First-principles data

At the DFT (PBEsol) level, ordered Cl-for-N substitution (1 per 8 N sites) in TiN [Fm-3m] (neutral Ti8N7Cl cell of symmetry Fm-3m, in tension along [100], other stresses relaxed) shows a Cauchy stress at 1% tensile strain of 4.94 GPa, a Cauchy stress at 2.5% tensile strain of 11.3 GPa, a Cauchy stress at 5% tensile strain of 19.1 GPa, a Cauchy stress at 7.5% tensile strain of 23.7 GPa, a Cauchy stress at 10% tensile strain of 26.0 GPa and a Cauchy stress at 12.5% tensile strain of 27.2 GPa.
According to DFT (r2SCAN), vacancy-mediated migration of sodium in RuSi [Pm-3m] (Ru-substitutional, in a pair with V_Ru, rich limits at Δμi = 0 or zero vacancy formation energy, whichever is reached first, without other compounds) (remark: this method missed its lab check; an upper bound; sensitive to the numerical settings; diffusion in real samples may be far faster) has an Ea for diffusion, equilibrium cv, Ru-rich of 4.51 eV and an Ea for diffusion, equilibrium cv, Si-rich of 4.24 eV.
According to binary-encounter-Bethe (BEB) theory on G0W0 levels//ωB97X-D3(BJ), gaseous YH(NHMe)2 (name: hydridobis(methylamido)yttrium) (remark: not checked against measurements) has a total electron ionization cross section at 10 eV of 0.787 Å², a total electron ionization cross section at 12 eV of 2.14 Å², a total electron ionization cross section at 15 eV of 4.34 Å², a total electron ionization cross section at 20 eV of 8.23 Å², a total electron ionization cross section at 30 eV of 13.2 Å² and a total electron ionization cross section at 50 eV of 17.0 Å².
According to LAK on r2SCAN geometries, GaAs (F-43m) with Sb on 3.12% of the As sites (6.9×10²⁰ cm⁻³) (periodic array of neutral dopants, at the undoped r2SCAN lattice, no spin-orbit coupling) (remark: not checked against measurements) has a computed band gap Eg of the undoped host of 1.414 eV and a computed energy gap between the highest occupied and lowest unoccupied bands of the doped cell on the k-point mesh of 1.388 eV.